DFT results

Calculations on Mo4AuGeC2 in P-6m2 with rev-vdW-DF2 yield an average volume per atom of 13.8 Å³ per atom.